Simulation summary

- Zn₃CdSTe₃ (Pm), V_{S}× (next to 2 Cd and 2 Zn), pure-element reservoirs, 32-atom supercell: hybrid DFT (HSE06) (remark: doubtful: it includes the strain energy of another functional's geometry) formation energy 3.4 eV
- HgAg₂Se₂ (C2/m), Hgᵢ×, pure-element reservoirs, 35-atom supercell: optPBE-vdW (remark: doubtful: it includes the strain energy of another functional's geometry) formation energy 1.1 eV